Computed values

N12 run on hexagonal PdSn (space group P6₃/mmc), (10-10) facet, 14.1 Å thick film (remark: doubtful: it includes the strain energy of another functional's geometry) finished: surface energy σ = 0.87 J/m2
HSE06 run on trigonal Ag₂SrTe₂ (space group P-3m1), (10-11) facet, 14.2 Å thick film finished: ionization potential = 4.76 eV
HSE06 run on orthorhombic CuHgIS (space group Pna2₁), neutral native S interstitial (Sᵢ), 32-atom supercell finished: theoretical widest DOS gap near the Fermi level E_F = 1.615 eV, theoretical energy gap between occupied and unoccupied states = 1.615 eV
r2SCAN run on AgHg2AlS4 (space group I-42m), Sb substituting for Hg, 1 in 8 finished: substitutional energy = 1.87 eV